DFT results

Crystal	System	Theory	Remark	Harm. freq. [cm-1]	Vibrational wavenumber in the harmonic approximation with hydrogen exchanged for deuterium [cm-1]
bare Si(001)-2×1	band of the wag of AsH2 bonded to Si (one mode per cell) at the reacting site after the step AsH3(g) → AsH2* + H* (at the two atoms of one dimer (bare Si and bare Ge)), 2.4 nm² cell	r2SCAN+rVV10	the product may have lower forms	595	444